Calculated properties

According to r2SCAN, LiAlSiS4 [No. 82] has a mean atomic volume of 20.8 Å3/atom.
According to rev-vdW-DF2, BaCaSi [No. 129] has a net magnetization of 0.00 μB/atom.
According to HSE06, RaSi4O9 [P321] has an E_f of -2.93 eV per atom.
At the r2SCAN level, La3Co8 [No. 229] shows a mean atomic volume of 16.3 Å3/atom.
At the r2SCAN level, SrSn4 [Cmcm] shows a shear modulus of 18 GPa and a Young's modulus (Y) of 47 GPa.
At the r2SCAN+U level, BeV2O4 [P21/c] shows a mean atomic volume of 9.4 Å3/atom.
According to r2SCAN, the LuTaP2 (10-12) surface [No. 194] has a surface energy of 1.79 J m⁻².
According to r2SCAN, the MgAg2Sn (311) surface [No. 225] (remark: perhaps lowered by a distortion) has a surface energy of 0.48 J m⁻².